compound, functional, remark, result
non-crystalline Zr0.53Y0.25Mg0.22, r2SCAN meta-GGA, a learned potential made the glass, mass density (ρ) 4.949 g/cm3; mean coordination 12.2; mean bond length 3.298 Å; formation energy E_f 0.139 eV atom⁻¹
amorphous Sb50As11Se23S16, r²SCAN+rVV10, a learned potential made the glass, mass density (ρ) 5.223 g/cm3; Young modulus 24.2 GPa; mean coordination 2.75; mean bond length 2.668 Å; formation energy E_f -0.0695 eV atom⁻¹
Ta0.5Ga0.34Nb0.16O2.16 glass, r²SCAN+rVV10, a learned potential made the glass, mass density (ρ) 6.186 g/cm3; Young modulus 80.7 GPa; cation coordination number (mean) 5.27; mean bond length 1.939 Å; formation energy E_f -2.70 eV atom⁻¹
amorphous Zn49In39Al12 oxide, r²SCAN+rVV10, a learned potential made the glass, mass density (ρ) 5.801 g/cm3; Young modulus 101 GPa; cation coordination number (mean) 4.73; mean bond length 2.042 Å; formation energy E_f -1.84 eV atom⁻¹